compound	symmetry	system	theory	largest long-lived d-shell local moment in the paramagnetic state [μ_B]	maximum equal-time d-shell moment [μ_B]
CrSiTe$_{3}$	R$\bar{3}$	under uniaxial strain of +2.4% in the [1$\bar{1}$00] direction	PBEsol+DMFT	3.470	3.662